First-principles data

methyl-functionalized amorphous SiO$_{2}$ (model of SiOCH) with 2.8 Si-CH$_{3}$/nm² and 1.4 OH/nm², tricarbonyl(2,3-dimethylbutadiene)ruthenium adsorbed, simulation cell cross-section 1.45 nm² by transition-state theory on rev-vdW-DF2//r2SCAN+rVV10 (remark: not checked against measurements; one patch of a glass that a learned potential made; the slab may have a lower form) -> log10 of the rate coefficient for molecular desorption in s⁻¹ at 150 °C 12.9